DFT results

Within HSE06, BiIrSe (Pmn2₁) is found to have a calculated least direct gap of 1.13 eV.

Within HSE06, RbNa₅As₂ (R3̄m) is found to have a calculated least direct gap of 0.55 eV.